Crystal & System & Theory & Result \\
\hline
wurtzite GaN with Be on 8.33% of the cation sites and Si on 8.33% of the cation sites & stress-free, one quasi-random Ga40Be4Si4N48 cell & r2SCAN+rVV10 & mean Born effective charge of Ga (perpendicular to c) 2.63 e; mean Born effective charge of Ga (along c) 2.76 e; mean Born effective charge of Be (perpendicular to c) 1.84 e; mean Born effective charge of Be (along c) 1.96 e; mean Born effective charge of Si (perpendicular to c) 3.18 e; mean Born effective charge of Si (along c) 3.22 e \\
wurtzite GaN with Ca on 8.33% of the cation sites and Zr on 8.33% of the cation sites & (0001) film at +2% biaxial strain, one quasi-random Ga40Ca4Zr4N48 cell & r2SCAN+rVV10 & mean Born effective charge of Ga (perpendicular to c) 2.71 e; mean Born effective charge of Ga (along c) 2.80 e; mean Born effective charge of Ca (perpendicular to c) 2.14 e; mean Born effective charge of Ca (along c) 2.42 e; mean Born effective charge of Zr (perpendicular to c) 3.82 e; mean Born effective charge of Zr (along c) 4.48 e \\
wurtzite GaN co-doped with Zn (8.33% of cation sites) and Si (8.33% of cation sites) & (0001)-oriented film at 0% biaxial strain, single Ga₄₀Zn₄Si₄N₄₈ special quasirandom structure & r2SCAN+rVV10 & mean Born effective charge of Ga (perpendicular to c) 2.65 e; mean Born effective charge of Ga (along c) 2.78 e; mean Born effective charge of Zn (perpendicular to c) 1.86 e; mean Born effective charge of Zn (along c) 2.01 e; mean Born effective charge of Si (perpendicular to c) 3.16 e; mean Born effective charge of Si (along c) 3.29 e \\
GaN (wurtzite), Gd content 8.33% of cation sites & (0001)-oriented film at +2% biaxial strain, single Ga₄₄Gd₄N₄₈ special quasirandom structure & r2SCAN+rVV10 & mean Born effective charge of Ga (perpendicular to c) 2.69 e; mean Born effective charge of Ga (along c) 2.79 e; mean Born effective charge of Gd (perpendicular to c) 3.14 e; mean Born effective charge of Gd (along c) 3.58 e; mean Born effective charge of N (perpendicular to c) -2.73 e; mean Born effective charge of N (along c) -2.86 e \\